First-principles data

An argon interstitial defect (Ar$_{i}$) in germanium was studied in HSE (remark: a lower state may be missing; this method missed its lab check), where its only stable charge equals 0.00 e. Within r²SCAN with HSE06 band edges, a lithium interstitial defect (Li$_{i}$) in ceria (cerium dioxide) (remark: a lower state may be missing; a further charge may be stable) is found to have an only stable charge of 1 e. Cd on Zn's site in wurtzite ZnO [P63mc] was studied in HSE, where its only stable charge equals 0.00 e. Substitutional scandium on the gallium site (ScGa) in gallium arsenide was studied in DD-RSH-CAM, where its only stable charge equals 0.00 e. Within DD-RSH-CAM, Mg on Ge's site in alpha-GeTe [R3m] (remark: this method missed its lab check) is found to have an only stable charge of 0.00 e. Substitutional boron on the gallium site (BGa) in gallium nitride was studied in HSE, where its only stable charge equals 0.00 e. P on Sb's site in zinc-blende GaSb [F-43m] was studied in r²SCAN+rVV10 with HSE06 band edges, where its only stable charge equals 0.00 e. A silicon interstitial defect (Si$_{i}$) in α-molybdenum ditelluride was studied in DD-RSH-CAM (remark: a lower state may be missing; this method missed its lab check), where its only stable charge equals 0.00 e. An oxygen interstitial defect (O$_{i}$) in 3C-silicon carbide was studied in DD-RSH-CAM (remark: a further charge may be stable; a lower state may be missing; this method missed its lab check), where its only stable charge equals 0.00 e. Within DD-RSH-CAM, a sodium interstitial defect (Na$_{i}$) in alpha-tellurium dioxide [P4$_1$2$_1$2, No. 92] (remark: the carriers may be the host's own; a lower state may be missing; a further charge may be stable; this method missed its lab check) is found to have an only stable charge of 1 e. Substitutional gadolinium on the hafnium site (GdHf) in t-hafnia was studied in r²SCAN with HSE06 band edges (remark: a further charge may be stable; this method missed its lab check), where its only stable charge equals -1 e. Substitutional zirconium on the hafnium site (ZrHf) in CdI2-type hafnium disulfide was studied in r²SCAN+rVV10 with HSE06 band edges, where its only stable charge equals 0.00 e. Substitutional indium on the aluminum site (InAl) in aluminum antimonide was studied in r²SCAN+rVV10 with HSE06 band edges, where its only stable charge equals 0.00 e. Within DD-RSH-CAM, a potassium interstitial defect (K$_{i}$) in CuAu-ordered AlGaAs$_2$ [P$\bar{4}$m2, No. 115] (an ordered alloy) (remark: the carriers may be the host's own; a lower state may be missing; a further charge may be stable; this method missed its lab check) is found to have an only stable charge of 1 e. Substitutional aluminum on the indium site (AlIn) in indium arsenide was studied in DD-RSH-CAM (remark: this method missed its lab check), where its only stable charge equals 0.00 e. Substitutional tantalum on the zirconium site (TaZr) in PZT 50/50 [R3m, No. 160] was studied in r²SCAN with HSE06 band edges (remark: a further charge may be stable; this method missed its lab check), where its only stable charge equals 1 e.